Simulation summary

1. Hg2Zn2SSe3 (No. 160): DFT (PBEsol) formation energy from the elements -0.40 eV/atom